{"compound": "Cs4CrSe2S2", "space_group": "C2", "method": "vdW-DF2", "remark": "doubtful: it includes the strain energy of another functional's geometry", "excess enthalpy over a mechanical mixture of I-42m Cs4CrSe4 and I-42m Cs4CrS4 [meV atom⁻¹]": 0.481}